| compound | symmetry | case | functional | remark | result |
|---|---|---|---|---|---|
| Al1 C1 V2 | P63/mmc, no. 194 | MAX phase, relaxed shear along [-12-10] on (10-10) | r²SCAN | - | d_min(Al–Al) at peak stress (neighbor pairs of the unstrained lattice) 2.73 Å; largest separation of initially neighboring aluminum atoms at the highest stress reached 3.30 Å; shortest interatomic distance d(V–C) at the highest stress for pairs that were neighbours before straining 1.92 Å; length of the longest original V–C bond at the stress maximum 2.14 Å; shortest interatomic distance d(V–Al) at the highest stress for pairs that were neighbours before straining 2.71 Å; length of the longest original V–Al bond at the stress maximum 2.78 Å |
| amorphous InGaZnO_x (In/Ga/Zn molar ratio 1/1/4) | - | O atom (bonded to 1 Ga and 3 Zn; 2.79 Å from the defect) at an O vacancy with one H 2.9 Å away (charge -1; as H on metal; the missing O was bonded to 4 Zn; the metals nearest to the vacant site are Zn at 1.1 Å, Zn at 1.6 Å, Zn at 2.2 Å, Zn at 3.2 Å and Zn at 3.3 Å) | r²SCAN | not checked against measurements; a learned potential made the glass; metals trap two of the electrons, and in HSE06 such forms are almost never as stable as charge +1; includes a lasting rearrangement of the glass; without the cell's charged background, about 0.2 eV higher per unit of positive charge; with the core hole its sign may differ | initial-state ΔBE(O 1s) vs. the O mean in the defect-free film 0.31 eV; initial-state oxygen 1s core-electron binding energy minus that of the same atom without the defect 0.33 eV |
| Ge3 N4 | P63/m, no. 176 | β-Si3N4-type phase, tensile loading in the [10-10] direction, all other stresses zero | r²SCAN | - | true stress σ at a tensile strain of 15% 34.5 GPa; true stress σ at a tensile strain of 17.5% 38.7 GPa; true stress σ at a tensile strain of 20% 41.7 GPa; true stress σ at a tensile strain of 22.5% 43.3 GPa |
| fluorinated wurtzite ZnO (10-10) surface with an F coverage of 11.9 nm⁻² | - | ligand transfer F* + ZrCl4 → Cl* + ZrFCl3, which hands Cl to a top Zn atom (originally bonded to 4 F and 1 O), surface unit cell of 1.34 nm² | rev-vdW-DF2//r²SCAN+rVV10 | not checked against measurements; the surface is metastable, as it has a lower form | ΔE_r from isolated reactants to desorbed products -0.76 eV; ΔE from separated reactants to adsorbed products, prior to desorption -1.87 eV; desorption energy of the product molecule 1.11 eV |